First-principles data

| Compound | Space group | Functional | Li insertion capacity [mAh/g] |
|---|---|---|---|
| V4Y3GdO16 | C222 | r2SCAN+U | 118 |